First-principles data

Crystal  Symmetry  Theory  Result
PbSb2Sn  R3m  DFT-PBE  N(E) within ~0.2 eV of E_F 0.588 states/eV per atom; Fermi-surface average of v_F 8.440 10⁵ m/s
ordered Hf0.75Ti0.25Si  Cmmm  DFT-PBE  N(E) within ~0.2 eV of E_F 0.269 states/eV per atom